r2SCAN meta-GGA gives La5Ir2Sb (I4/mcm) a zz component of the Sb electric-field-gradient tensor in its principal axis system of -1.17 ×10²¹ V/m², a quadrupole asymmetry parameter for antimony of 0.00, an abs(CQ) for Sb of 15.3 MHz and a Sb NQR frequency ν_NQR (highest line) of 4.60 MHz. r2SCAN meta-GGA gives hexagonal Ra3Co(CN)3 (P6_3/m) a minimum C–N interatomic distance of 1.24 Å, a minimum Co–C interatomic distance of 1.75 Å and a minimum Ra–N interatomic distance of 2.86 Å. r2SCAN meta-GGA gives tetragonal Sc3FePd12 (P4/mmm) a heat of formation of -0.68 eV atom⁻¹. r2SCAN meta-GGA gives La2Pd3ZnP4 (P-4m2) a mean Bader effective charge QB of La of 1.64 e, a mean Bader effective charge QB of Pd of -0.37 e, a mean Bader effective charge QB of Zn of 0.47 e and a mean Bader effective charge QB of P of -0.66 e.